Calculations on an N dangling bond (backed by three Ga) with added F near the interface of SiO2 on the polar faces of GaN (1.1 Å into the GaN from interface 2, the N face, (000-1), of GaN against SiO2) with r2SCAN (remark: one site in one model; shallow levels aren't counted; a lower structure may be missing; the passivant doesn't stay bonded at the defect; the defect moves or rebonds away from this site) yield a stable charge with the Fermi level at the VBM of GaN of 0.00 e and a stable charge with the Fermi level at the CBM of GaN of -2 e. With HISS, we obtain for an N vacancy with added H and F near the interface of Al2O3 on GaN(0001) (1.5 Å into the GaN from interface 1, the Ga face, (0001), of GaN against Al2O3) (remark: one site in one model; shallow levels aren't counted; its depth differs with its charge) a stable charge with the Fermi level at the VBM of GaN of 3 e and a stable charge with the Fermi level at the CBM of GaN of -1 e.